When cubic Sn3N4 (tin(IV) nitride) (space group I-43d) is calculated with GGA-PBEsol (remark: doubtful: the gap is so narrow that the bands may be inverted), the hole mass (harmonic mean over directions) is 0.887 m_e.

When HfSi2N4 (space group R3m) (-3% biaxial strain in the (11-20) plane) is calculated with GFN1-xTB (tight binding), the hole mass (harmonic mean over directions) is 1.576 m_e, the energy relative to the unstrained cell is 19.42 meV/atom and the mean in-plane stress, positive in tension is -10.43 GPa.

When a nanosheet of GeSc2Te4 (uniaxial Δa/a0 = +1.6%, with a the shortest lattice vector) is calculated with WC, the hole mass (harmonic mean over directions) is 0.230 m_e.

We ran GGA-PBEsol on a nanosheet of Al2SeS and found that its hole mass (harmonic mean over directions) is 2.569 m_e.

We ran GGA-PBEsol on monoclinic scandium bismuth iron oxide (Sc2BiFeO6) (space group Cm) (remark: doubtful) and found that its hole mass (harmonic mean over directions) is 1.793 m_e.

We ran GGA-PBE on monoclinic tin tungsten oxide (SnWO5) (space group Pm) (-1.2% [001] uniaxial strain) (remark: doubtful) and found that its hole mass (harmonic mean over directions) is 2.132 m_e.

We ran GGA-PBE on tetragonal MgNb2O6 (magnesium niobate) (space group P42/mnm) and found that its hole mass (harmonic mean over directions) is 2.095 m_e.

When trigonal La2O2Se (lanthanum oxyselenide) (space group P-3m1) (+2% [0001] uniaxial strain) is calculated with TPSS, the hole mass (harmonic mean over directions) is 0.896 m_e.

We ran r²SCAN on orthorhombic HfSiO4 (hafnium orthosilicate) (space group Ima2) (remark: doubtful) and found that its hole mass (harmonic mean over directions) is 2.132 m_e.

We ran GGA-PBEsol on Ta2O5 (space group Cm) (+0.75% shear strain between [001] and [010]) and found that its hole mass (harmonic mean over directions) is 2.108 m_e, its energy relative to the unstrained cell is 0.131 meV/atom and its shear stress is 0.461 GPa.

We ran GGA-PBE on tetragonal strontium calcium hafnium oxide (SrCaHf2O6) (space group I-42m) and found that its hole mass (harmonic mean over directions) is 1.059 m_e.

When monoclinic magnesium zinc oxide (MgZn5O6) (space group Cm) ((001) in-plane biaxial strain of +0.8%) is calculated with GGA-PBE, the hole mass (harmonic mean over directions) is 0.581 m_e, the energy relative to the unstrained cell is 0.825 meV/atom and the mean in-plane stress, positive in tension is 1.342 GPa.

We ran GGA-PBEsol on rhombohedral scandium gallium oxide (ScGaO3) (space group R32) (remark: doubtful) and found that its hole mass (harmonic mean over directions) is 1.393 m_e.

When tetragonal rubidium sodium lead chloride (RbNaPb2Cl6) (space group P4/mmm) (under 6 GPa) is calculated with PBE+D3, the hole mass (harmonic mean over directions) is 0.314 m_e.

When wurtz-stannite Li2CdSnS4 ((001) in-plane biaxial strain of +2.4%) is calculated with GGA-PBEsol, the hole mass (harmonic mean over directions) is 0.567 m_e, the energy relative to the unstrained cell is 5.630 meV/atom and the mean in-plane stress, positive in tension is 1.628 GPa.

We ran r²SCAN on orthorhombic magnesium scandium tin oxide (MgSc2SnO6) (space group Imm2) and found that its hole mass (harmonic mean over directions) is 1.294 m_e.